First-principles data

Q: What does optB88-vdW//rev-vdW-DF2 give for CH3N(CH3)CH2C(CH3)O(ads) on NiSi2(111) with Si termination (remark: the same calculation in rev-vdW-DF2 missed its lab check)?
A: The binding energy to the surface (negative if bound) is -2.01 eV and the ΔE_form (ref. CH4(g), H2O(g), NH3(g), H2(g)) is 3.34 eV.